1. monoclinic Rh3Se4 [C2/m, #12]: DFT (r2SCAN) nearest neighbours (Rh–Se) 2.43 Å
2. monoclinic Cs3Sb2 [C2/c, #15]: r2SCAN+rVV10 field gradient Vzz (Sb) 26.1 ×10²¹ V/m², field gradient's asymmetry (Sb) 0.87, quadrupole coupling size (Sb) 343 MHz, highest NQR line (Sb) 92.5 MHz